DFT results

ThV$_2$O$_6$ [C2/m, no. 12] | r²SCAN | formation energy: -3.11 eV per atom
Gd$_2$Re$_2$Be$_{15}$ [R-3m, no. 166] | r²SCAN | max. atomic moment: 7.16 μ_B | saturation magnetisation μ_0M_s: 0.00 T | absolute value of the spin polarization at E$_F$: 0.0 % | energy change from FM to the most stable non-FM ordering: -12 meV per magnetic atom